crystal & symmetry & method & remark & result \\
\hline
ZnMoF6 & R-3 & AK13 & - & maximum local spin moment 1.849 Bohr magnetons \\
Fe$_3$InCd$_2$ & P4/mmm & r²SCAN & without LO-TO splitting & top zone-centre optical mode 213 cm-1 \\